Q: What does an index that was given by hand give for monoclinic Co$_4$Al$_{13}$ (space group #12) (gap: HSE06) (remark: with an index that was given by hand)?
A: The mask's best-focus shift between two pitches is 6.7 nm, the thickness needed to block 193 nm light to OD 3 is 40 nm, the contrast of the reticle's dense line/space pattern is 93.5 %, the film n at 193 nm is 2.00 and the thin-film extinction coefficient (k) at λ = 193 nm is 2.64.

Q: What does r2SCAN give for hexagonal Fe$_3$AlTe$_2$ (space group #194) (remark: the magnetic order is undecided)?
A: The net magnetic moment μ is 1.23 μB per atom.

Q: What does r2SCAN give for tetragonal NbWGeSi$_3$ (space group #99)?
A: The shear modulus μ is 168 GPa and the E-modulus is 392 GPa.

Q: What does r²SCAN+rVV10 give for triclinic RhTa$_5$O$_{14}$ (space group #2)?
A: The net magnetic moment μ is 0.00 μB per atom.

Task: estimate the Boltzmann transport at a constant relaxation time (r²SCAN's bands fitted to HSE06's, with spin-orbit coupling) result for orthorhombic Sc$_4$O$_4$Se$_3$ (space group #38).
Answer: hole conductivity effective mass at p = 10²¹ cm⁻³ and 600 K 0.26 m_0, Seebeck coefficient at 600 K and a hole concentration of 10²¹ cm⁻³ in the constant relaxation time approximation 72 μV K⁻¹, n-type PF_best/PF_worst at 600 K and the optimal doping for the best axis 346.8, peak σS² along the most favourable axis relative to σS² along the least favourable axis at equal p-type doping (600 K) 77.6, n-type Fermi surface complexity factor N$_v$*K* (10²¹ cm⁻³, 600 K) 4.4 and Fermi surface complexity factor at a hole concentration of 10²¹ cm⁻³ and 600 K 10.5

Task: estimate the r2SCAN result for the (110) surface of FeNiSi4 (space group I41/amd) (no spin).
Answer: E$_{surf}$ 1.76 J m-2

Q: What does HSE06 give for Gd3NbO7 (space group Ama2)?
A: The calculated minimum direct band gap is 4.61 eV.

Q: What does r2SCAN give for YSbSe3 (space group Pnma)?
A: The bulk modulus is 31 GPa.

Task: estimate the r²SCAN+rVV10, Reuss's bound at 300 K result for monoclinic SnONH (space group #12).
Answer: r2SCAN Reuss-averaged bulk modulus at 300 K 69.2 GPa

Task: estimate the HSE06+D3 result for orthorhombic KTiNbO$_5$ (space group #62).
Answer: ΔE$_f$ -2.81 eV per atom

Task: estimate the Boltzmann equation in PET-MAD, on a structure that the potential relaxed and DFT didn't result for tetragonal CuBe$_2$BS$_4$ (space group #121) (temperature: 300).
Answer: average lattice thermal conductivity at 300 K from the Boltzmann transport equation with a machine-learned potential 18.30 W m⁻¹ K⁻¹, maximum directional lattice thermal conductivity κ$_{lat}$ at T = 300 K (BTE with MLIP force constants) 18.41 W m⁻¹ K⁻¹, lowest directional lattice thermal conductivity at 300 K from the Boltzmann transport equation with a machine-learning interatomic potential 18.24 W m⁻¹ K⁻¹, MLIP-based Boltzmann-transport lattice thermal conductivity anisotropy (highest/lowest direction) at 300 K 1.01, orientation-averaged phonon thermal conductivity at 300 K excluding phonon-isotope scattering (BTE with MLIP force constants) 18.68 W m⁻¹ K⁻¹ and mean relative phonon linewidth at 300 K (BTE, machine-learning potential) 0.89 %

Q: What does r2SCAN give for Mg5Rh6Tl (space group Immm)?
A: The density ρ is 8.57 g/cc, the formation energy with respect to competing phases is 2 meV per atom, the E$_{coh}$ is 4.02 eV per atom and the DOS(E$_F$) is 0.44 per eV per atom.

Q: What does r²SCAN+rVV10 give for Ba2SnSbO6 (space group Fm-3m)?
A: The optical transmission window width above the lowest-energy plasmon is 3.04 eV, the spectral width of the hyperbolic region is 0.00 eV, the chroma C* is 31, the L* value is 18, the CIE a* is 30 and the b* value is -10.

Q: What does r²SCAN+rVV10 give for orthorhombic Na$_2$Cu$_3$Se$_3$(021) surface (space group #63)?
A: The workfunction is 4.90 eV.

Task: estimate the r2SCAN result for CsRbWO2F4 (space group Ama2).
Answer: density ρ 5.24 g/cc, formation energy with respect to competing phases 7 meV per atom and E$_{coh}$ 4.96 eV per atom

Q: What does Boltzmann equation in the hybrid HSE06 give for alpha-Al2O3 (space group R-3c) (temperature: 300)?
A: The mean phonon thermal conductivity at 300 K from Boltzmann transport with the HSE06 hybrid functional is 35.72 W m⁻¹ K⁻¹, the HSE06-BTE phonon thermal conductivity at 300 K, minimised over all directions is 34.53 W m⁻¹ K⁻¹, the κ$_L$ anisotropy (max/min) at 300 K from the HSE06 phonon BTE is 1.10, the mean ratio of phonon linewidth to phonon frequency at 300 K from the Boltzmann equation with HSE06 force constants is 0.70 % and the wave-like tunneling fraction of κ$_L$ at 300 K from the Boltzmann transport equation with HSE06 is 2.00 %.
As measured, Al2O3 (R-3c) has a thermal conductivity of 0.35 W/(cm K) (sapphire, 300 K).

Q: What does r2SCAN give for tetragonal CdGa$_2$SiP$_4$ (space group #121)?
A: The density ρ is 4.04 g/cc and the E$_{coh}$ is 3.52 eV per atom.

Task: estimate the r2SCAN result for La1 O6 Sb1 Sn1 (space group P312).
Answer: cell volume per atom 14.3 Å^3/atom

Q: What does r2SCAN give for orthorhombic GeSiB$_7$As$_7$(010) surface (space group #25)?
A: The E$_{surf}$ is 1.42 J m-2.

Task: estimate the HSEsol result for triclinic CsScSnS$_4$ (space group #2).
Answer: net magnetic moment μ 0.00 μB per atom

Task: estimate the r2SCAN result for rhombohedral ZnWN$_2$(10-17) surface (space group #160).
Answer: E$_{surf}$ 2.09 J m-2

Q: What does r2SCAN give for orthorhombic Sr$_3$La$_4$C$_{14}$ (space group #71)?
A: The smallest principal plasma frequency ħω_p is 3.13 eV, the second-largest principal plasma energy ħω_p as a fraction of the largest is 0.79, the flat-surface absorptance averaged over the solar spectrum is 44 %, the T$_{vis}$ (daylight, 10 nm thick film) is 92 %, the −ε′/ε″ (633 nm) is 1.51 and the R(633 nm) is 49 %.

Q: What does r2SCAN give for tetragonal NiCu$_2$Zn (space group #123)?
A: The density ρ is 9.06 g/cc, the formation energy with respect to competing phases is 6 meV per atom, the E$_{coh}$ is 3.60 eV per atom and the DOS(E$_F$) is 0.25 per eV per atom.

Q: What does r2SCAN give for Rb6MgTl6Sn6 (space group R-3)?
A: The shear modulus μ is 8 GPa and the E-modulus is 20 GPa.

Q: What does phonons alone in r²SCAN, at 300 K give for tetragonal DyCoGa$_5$ (space group #123)?
A: The electronic mean free path ℓ at T = 300 K is 12.5 nm.

Task: estimate the a model fitted to full electron-phonon transport (PBEsol, on bands fitted to HSE06's, with spin-orbit coupling) result for 1T-PtS$_2$.
Answer: peak directionally averaged thermoelectric power factor for holes, predicted by a model fit to full matrix elements 17 μW/(cm K²)

Q: What does Boltzmann equation in PET-OMat, on a structure that the potential relaxed and DFT didn't give for cubic MgCr$_2$O$_4$ (space group #227) (temperature: 300)?
A: The average lattice thermal conductivity at 300 K from the Boltzmann transport equation with a machine-learned potential is 51.56 W m⁻¹ K⁻¹, the maximum directional lattice thermal conductivity κ$_{lat}$ at T = 300 K (BTE with MLIP force constants) is 51.56 W m⁻¹ K⁻¹, the lowest directional lattice thermal conductivity at 300 K from the Boltzmann transport equation with a machine-learning interatomic potential is 51.56 W m⁻¹ K⁻¹, the MLIP-based Boltzmann-transport lattice thermal conductivity anisotropy (highest/lowest direction) at 300 K is 1.00, the orientation-averaged phonon thermal conductivity at 300 K excluding phonon-isotope scattering (BTE with MLIP force constants) is 52.66 W m⁻¹ K⁻¹ and the mean relative phonon linewidth at 300 K (BTE, machine-learning potential) is 0.43 %.

Task: estimate the HSE06 result for Mn2SnTe4 (space group Pnma).
Answer: calculated energy gap 0.30 eV

Task: estimate the r²SCAN+rVV10 result for YBiO4 (space group C2/c).
Answer: net magnetic moment μ 0.00 μB per atom

Q: What does r2SCAN give for orthorhombic Ca$_3$Ti$_2$O$_7$ (space group #60)?
A: The ΔE$_f$ is -3.41 eV per atom.
As measured, Ca3Ti2O7 (Cmc21) has a formation enthalpy of -4004 kJ/mol, or -3.4582 eV/atom (298 K).

Q: What does Boltzmann equation in PET-OMat, on a structure that the potential relaxed and DFT didn't give for EuTa2WSe3S3 (space group P-62m) (temperature: 300)?
A: The average lattice thermal conductivity at 300 K from the Boltzmann transport equation with a machine-learned potential is 5.72 W m⁻¹ K⁻¹, the maximum directional lattice thermal conductivity κ$_{lat}$ at T = 300 K (BTE with MLIP force constants) is 7.63 W m⁻¹ K⁻¹, the lowest directional lattice thermal conductivity at 300 K from the Boltzmann transport equation with a machine-learning interatomic potential is 1.92 W m⁻¹ K⁻¹, the MLIP-based Boltzmann-transport lattice thermal conductivity anisotropy (highest/lowest direction) at 300 K is 3.98, the orientation-averaged phonon thermal conductivity at 300 K excluding phonon-isotope scattering (BTE with MLIP force constants) is 5.91 W m⁻¹ K⁻¹ and the mean relative phonon linewidth at 300 K (BTE, machine-learning potential) is 0.56 %.

Q: What does r2SCAN give for trigonal MgSi$_5$C$_5$ (space group #156)?
A: The net magnetic moment μ is 0.00 μB per atom.